Computed values

According to PBEsol, the (100) face of Li3SbO4 (space group I4/mmm) (film thickness 6.2 Å) has an ionization potential of 5.71 eV.
At the PBE+D3(BJ) level, the (11-20) face of AlInZnO4 (space group R3m) (film thickness 8.2 Å) shows an ionization potential of 6.05 eV.
According to HSE06@PBE, the (010) face of Ta2O5 (space group Cmmm) (film thickness 19.5 Å) has an ionization potential of 6.83 eV.
In experiments on SiC (cubic, F-43m), the ionisation energy is 7 eV (photoemission threshold). At the HSE06@PBE level, a sheet of SiC (space group P-6m2) (1 layer) shows an ionization potential of 5.50 eV.
According to MS2, a nanosheet of AlGaO3 (space group R3m) (1 monolayer) (remark: doubtful) has an ionization potential of 8.56 eV.
At the PBEsol level, the (11-20) face of Al3P2As (space group P3m1) (film thickness 9.8 Å) shows an ionization potential of 5.56 eV.
At the PBEsol level, the (010) surface of Cu2InAlO4 (space group C2/m) (7.6 Å film) shows an ionization potential of 4.60 eV.
At the HSE06 level, a (001) film of RbF (about 11 Å thick, with Ag for the outermost Rb) shows an ionization potential of 7.70 eV.
At the PBEsol level, the (111) face of fluorite-type BaCl2 (film thickness 17.1 Å) shows an ionization potential of 7.14 eV.
According to PBEsol, a nanosheet of Zr2HfSe6 (space group C2/m) (2-layer) has an ionization potential of 5.50 eV.
At the vdW-DF level, a nanosheet of rhombohedral Bi2Se3 (1 monolayer) shows an ionization potential of 6.05 eV.
According to PBEsol, the (11-20) face of ordered In0.5Al0.5N (space group P3m1) (film thickness 10.0 Å) has an ionization potential of 5.33 eV.